Crystal  Space group  Functional  Result
Na2SnGe2O6(OH)2  P-1  DFT-r2SCAN  C11 107 GPa; C12 38.3 GPa; C13 34.2 GPa; C22 133 GPa; C23 37.9 GPa; C33 118 GPa
CrSbPoO6  P-31c, no. 163  r2SCAN+U shifted to the HSE06 gap  optical absorption edge at 1 μm⁻¹ (direct transitions only) 3.63 eV; calculated E_onset − Eg 0.16 eV; optical absorption edge at 10 μm⁻¹ (direct transitions only) 4.40 eV; α_dir(589 nm) 0.00 per μm; ideal solar cell efficiency η (thickness L = 0.5 μm, direct absorption) 0.9 %